First-principles data

K5HBr4 (001) (I4/mmm), thickness t = 16.0 Å | DFT (PBEsol) | EA: 1.35 eV
SnGe (10-11) (P6_3/mmc), 10.9 Å thick hydrogen-passivated film | DFT (r2SCAN) | EA: 3.79 eV